Within RPBE, cristobalite-like BPO4 (under uniaxial strain of -0.5% in the [110] direction) (remark: doubtful) is found to have an orientationally averaged effective hole mass (harmonic average) of 3.873 mₑ.